Simulation summary

formula  symmetry  system  method  remark  result
In<sub>3</sub>GaTe<sub>4</sub>(110)  I-42m  -  r²SCAN  -  IP 4.39 eV
Cu<sub>5</sub>Sn<sub>2</sub>  Cmcm  -  r²SCAN  -  plasma frequency anisotropy ω<sub>p</sub>,mid/ω<sub>p</sub>,max along the principal axes 0.99; solar absorptance α<sub>s</sub> (flat surface) 20 %; T<sub>vis</sub> (daylight, 200 nm thick film) 0.00 %; −ε′/ε″ (555 nm) 0.81; reflectance at 555 nm 65 %; reflectance difference between polarizations at 555 nm 10 points
MgFeCr<sub>4</sub>O<sub>8</sub>  F-43m  -  r2SCAN+U  the magnetic order is undecided  site magnetic moment (max.) 3.31 μ_B; magnetisation μ<sub>0M</sub> 0.16 T
CuAsTe  Pnma  -  r2SCAN, from the optical spectrum  -  intraband plasma frequency 1.79 eV
Tm<sub>2</sub>TeO<sub>6</sub>  P4<sub>2</sub>/mnm  -  r²SCAN  -  r2SCAN BTE mean free path Λ<sub>50</sub> at 50% thermal conductivity accumulation at 300 K 45.9 nm; direction-averaged phonon thermal conductivity of the isotopically pure crystal at 300 K from the Boltzmann transport equation with r2SCAN 11.95 W/m·K; relative weight of four-phonon processes in the scattering of heat-conducting phonons at 300 K (r2SCAN Boltzmann transport) 6.7 %; proportion of κ<sub>lat</sub> remaining with grain-boundary scattering in 50 nm grains at 300 K (r²SCAN meta-GGA) 48.3 %
chalcopyrite magnesium silicon arsenide  I-42d  -  Boltzmann equation in r2SCAN+rVV10  -  wave-like tunneling fraction of the lattice thermal conductivity at 300 K from the Boltzmann transport equation with r2SCAN 0.66 %; κ<sub>L</sub> anisotropy (max/min) at 300 K from the r²SCAN phonon BTE 1.01; κ<sub>lat</sub> along the lowest-conductivity axis (T = 300 K, BTE, r²SCAN) 19.60 W/m·K; ⟨Γ/ω⟩ (phonon BTE, r2SCAN, 300 K) 0.55 %; directionally averaged lattice thermal conductivity κ<sub>L</sub> at 300 K from the r2SCAN phonon BTE 19.69 W/m·K; orientationally averaged lattice contribution to the thermal conductivity for a crystallite size of 20 nm at 300 K (vdW-corrected r2SCAN) 3.8 W/m·K
AgAl<sub>3</sub>  Pmmn  -  r²SCAN  -  crystal density 4.85 g/cc; energy relative to competing phases 6 meV atom⁻¹; atomisation energy per atom 3.43 eV/atom; density of states at the Fermi level 0.28 per eV per atom
Mg<sub>2</sub>PN<sub>3</sub>  Cmc2<sub>1</sub>  -  strained cells' stresses (r2SCAN)  -  longitudinal elastic modulus (AMSET input) 287 GPa
tantala (Ta<sub>2</sub>O<sub>5</sub>)  C2  -  r²SCAN  -  magnetic moment 0.00 μB per atom
ThMn<sub>2</sub>Co<sub>3</sub>(21-30)  P6/mmm  -  r²SCAN  -  surface energy γ 1.76 J m⁻²
pyrochlore dysprosium titanate  -  -  r²SCAN  -  formation energy per atom -3.67 eV/atom
TiSn2O4  P42/mbc  -  r²SCAN  -  κ<sub>L</sub> along the highest-κ direction at 300 K (r2SCAN, BTE) 5.69 W/m·K
Sr<sub>4</sub>CaO<sub>5</sub>  I4/m  -  PBE0  -  calculated E<sub>g</sub> 5.62 eV
Sr<sub>2</sub>Hf<sub>3</sub>O<sub>8</sub>  C2/m  gap: HSE06, wavelength: 589, thickness: 500  r²SCAN  -  calculated Kane energy parameter of the lowest vertical band-to-band transition 0.33 eV
Hg<sub>2</sub>ZnTe<sub>2</sub>S(310)  Cmc2<sub>1</sub>  -  r2SCAN+rVV10  -  surface energy γ 0.29 J m⁻²
LiCu<sub>2</sub>Ga<sub>4</sub>  P4/mmm  -  r²SCAN  -  r2SCAN resistivity of a square wire of width 8 nm at 300 K, including any spin-orbit correction 18.5 micro-ohm cm; r2SCAN Drude scattering time τ of electrons at 300 K, including any SOC correction 10.1 fs; Ziman resistivity ρ<sub>e</sub>-ph at T = 77 K 1.49 micro-ohm cm; r²SCAN intraband plasma frequency with spin-orbit coupling correction, if any 7.75 eV; r2SCAN phonon-limited temperature coefficient of resistivity α at 300 K with any correction for spin-orbit coupling 0.354 % per K; maximum-to-minimum directional resistivity ratio from r2SCAN with any spin-orbit coupling correction 1.40
Sc4Ag3Ga  P4/mmm  gap: HSE06, wavelength: 248, period: 100, width: 30, height: 150  PBEsol, with independent particles  -  248 nm refractive index (RI) of the film 2.25; k<sub>film</sub>(248 nm) 1.86
MgHg<sub>2</sub>Se<sub>3</sub>  Imm2  temperature: 900, bands: hse06, carriers: electrons, doping: 19  strained cells' levels (r2SCAN, without spin-orbit coupling)  -  CBM deformation potential E<sub>def</sub> 3.6 eV
CaGa<sub>9</sub>ZrO<sub>15</sub>(BO<sub>3</sub>)  P6<sub>3</sub>/m  -  r²SCAN  -  κ<sub>L</sub> along a at 300 K (BTE, r2SCAN) 2.59 W/m·K; lattice thermal conductivity along the b axis at 300 K (BTE, r2SCAN) 2.59 W/m·K; lattice thermal conductivity κ<sub>L</sub> in the c direction at 300 K from the phonon BTE with the r2SCAN functional 3.69 W/m·K; r2SCAN BTE mean free path Λ<sub>50</sub> at 50% thermal conductivity accumulation at 300 K 32.1 nm; direction-averaged phonon thermal conductivity of the isotopically pure crystal at 300 K from the Boltzmann transport equation with r2SCAN 3.00 W/m·K; relative weight of four-phonon processes in the scattering of heat-conducting phonons at 300 K (r2SCAN Boltzmann transport) 6.5 %
Sm<sub>2</sub>(CN<sub>2</sub>)<sub>3</sub>  C2/m  -  optB86b-vdW  -  formation energy per atom -0.86 eV/atom
YMoN2  P-1  temperature: 300  r²SCAN  -  lattice thermal conductivity κ<sub>L</sub> in the c direction at 300 K from the phonon BTE with the r2SCAN functional 15.42 W/m·K
SnZn₂SiSb₄  I4̄  temperature: 300, mass of: Zn, mass: 227.0  Boltzmann equation in r2SCAN, with Zn's mass set to 227  -  share of κ<sub>lat</sub> due to interband phonon tunnelling at 300 K (r2SCAN, Boltzmann equation, mass substitution on one element) 0.65 %; four-phonon contribution to the total scattering rate of heat-carrying phonons at 300 K with one element's mass modified (BTE, r2SCAN) 9.8 %; κ-weighted median phonon MFP at 300 K with mass substitution on one element (Boltzmann transport, r2SCAN meta-GGA) 414.5 nm; r2SCAN phonon thermal conductivity in the a direction at 300 K from Boltzmann transport theory with one element's mass artificially altered 6.38 W/m·K; κ<sub>L</sub> along b at 300 K (r2SCAN, phonon BTE, modified mass for one element) 6.38 W/m·K; lattice thermal conductivity along the c axis at 300 K (BTE, r2SCAN, one element's mass modified) 6.11 W/m·K
Li<sub>2</sub>SiS<sub>3</sub>  Cc  -  r2SCAN, static, by perturbation theory  -  maximum static SHG coefficient for parallel polarizations 7.07 pm/V; static Kurtz–Perry effective NLO coefficient d<sub>KP</sub> 4.70 pm/V
Li2Fe3F8  P-1  -  HSE  -  average volume per atom 11.3 Å³/atom